Simulation summary

GeSb4S7 (10-13) [P-3m1] by the study of adsorption in HSE06+D4 (starting from r2SCAN+D4's structures) => HSE06-D4 adsorption energy of CO -0.22 eV
VZr5Sb2 [I4/mcm] by r2SCAN => bulk modulus K 105 GPa
In7Te10 [R32] by r2SCAN+rVV10 => D_calc 5.59 g cm⁻³, ΔE vs. competing phases -2 meV atom⁻¹, E_coh 2.99 eV per atom
ZnAlSbTe [R3m], (11-20) surface by RPBE (remark: on (11−20), nearest to Al) => activation barrier E_a for dissociating gaseous H2 on the surface, calculated with the RPBE functional 1.13 eV, E_TS for H2 dissociation in RPBE 1.13 eV
Sc3ZrON3 [I-43m], no spin by r2SCAN => D_calc 5.16 g cm⁻³, E_coh 6.75 eV per atom, N(E_F) 0.191 per eV per atom
Ta3Bi7O18 [P1], interstitial S by the study of a defect (r2SCAN, against HSE06's band edges) => ΔE_f of the defect at midgap under optimal growth conditions for its formation 2.23 eV, interstitial E_f at E_F = E_g/2 (elemental chemical potential) 1.45 eV
In4Bi2S9 (010) [P21/m], atoms: as cut by r2SCAN+rVV10 => E_vac − E_VBM (semilocal DFT) 5.67 eV, semi-local DFT electron affinity (EA) 3.59 eV
HfNdSbO6 [P312] by HSE06 (remark: without LO-TO splitting) => ω_max(Γ) 679 cm-1